DFT results

formula  space group  theory  remark  cell volume per atom [A^3/atom]
cobalt titanium fluoride (CoTiF6)  Fm-3m, no. 225  GGA-PBEsol  not the ground state  14.3